{"compound": "AsSiV6", "space_group": "Pm-3", "method": "DFT-r2SCAN", "remark": "doubtful: it includes the strain energy of another functional's geometry", "formation energy [eV/atom]": -0.52}
{"compound": "CrN2Nb", "space_group": "P4/mmm", "system": "FM", "method": "DFT-PBEsol", "formation energy [eV/atom]": -0.88}